DFT results

We ran HSE on Co incorporated on the Hf sublattice in ordered Hf0.5Zr0.5O2 in Pc, monoclinic (polar orthorhombic phase, Hf and Zr in alternate (001) planes, charge -2, spin 3/2, about C1 symmetry, nucleus: Co with 6 O at 2.08 to 2.28 Å, part of the defect and with the most spin) and found that its ∫(ρ↑ − ρ↓) dV over the atom's Voronoi cell is 2.771 electrons, its atomic s spin population ρs (PAW sphere) is 0.009 electrons, its atomic p spin population ρp (PAW sphere) is 0.012 electrons and its d-projected spin magnetization within the atom's PAW sphere is 2.736 electrons. When a Zn antisite on the Ga site complexed with W incorporated on the In sublattice in InGaZnO4 in P2/m, monoclinic (Ga and Zn ordered in rows, charge +1, spin 1/2, on the In site with 6 O at a mean 2.19 Å, about C1 symmetry, nucleus: O with 1 W at 2.03 Å, 1 Zn at 2.04 Å and 2 In at 2.21 to 2.24 Å, 2.03 Å from the atom with the most spin) is calculated with r²SCAN on HSE06 geometries (remark: in a test radical the isotropic part was over 25% off the all-electron value), the ¹⁷O A_iso is -8.99 MHz and the A_dip(¹⁷O) (A∥ = A_iso + 2A_dip) is -4.42 MHz. We ran r²SCAN+rVV10 on Na/Ta co-doped CaTiO3 perovskite (2 Na replacing Ca and 2 Ta replacing Ti per 8 f.u.) (one quasi-random cell, stress-free) (remark: not checked against measurements; the perovskite cell's tilts and polarity may come from its cation order) and found that its total energy relative to the perovskite end members (0.75 CaTiO3 + 0.25 NaTaO3) is 39.4 meV per formula unit. We ran HSE on a Ga dangling bond (backed by three N) with Ge in place of the Ga near the interface of SiO2 on the polar faces of GaN (0.6 Å into the GaN from interface 1, the Ga face, (0001), of GaN against SiO2) (remark: one site in one model) and found that its net spin moment of the cell at charge -2 is 0.00 μ_B, its distance from the Ge atom to its nearest bonded neighbor, N, in the -2 charge state is 1.951 angstrom and its intrinsic atomic orbital charge, Ge atom, q = -2 is 0.62 e.